First-principles data

Task: estimate the PBEsol result for neutral V_Na (8-fold site) in K₃Na₃B₂S₆ in No. 2 (28-atom cell).
Answer: calculated largest eigenvalue gap in the neighborhood of the Fermi level 2.599 eV and calculated highest occupied to lowest unoccupied eigenvalue gap 0.000 eV

Q: What does r2SCAN give for ScGa₂AlO₆ in No. 8?
A: The calculated largest eigenvalue gap in the neighborhood of the Fermi level is 3.363 eV and the calculated highest occupied to lowest unoccupied eigenvalue gap is 3.363 eV.

Task: estimate the LDA result for Ga_Ti in TiSiO₄ (titanium orthosilicate) in No. 65 (1 in 4).
Answer: calculated largest eigenvalue gap in the neighborhood of the Fermi level 1.661 eV and calculated highest occupied to lowest unoccupied eigenvalue gap 0.000 eV

Q: What does PBE give for a neutral Ga vacancy in a sheet of GaSe (36-atom cell)?
A: The calculated largest eigenvalue gap in the neighborhood of the Fermi level is 0.859 eV and the calculated highest occupied to lowest unoccupied eigenvalue gap is 0.000 eV.